amorphous In-Ga-Zn oxide (In:Ga:Zn = 1:3:6), 42 Zn atoms, defect-free, quenched sample 6 / DFT (r2SCAN) (remark: not checked against measurements; a learned potential made the glass) / standard deviation of the initial-state Zn 1s core-level shift across atoms 0.29 eV / minimum minus mean Zn 1s binding energy in the initial-state approximation -0.68 eV / most positive initial-state Zn 1s chemical shift from the average binding energy of these zinc atoms 0.46 eV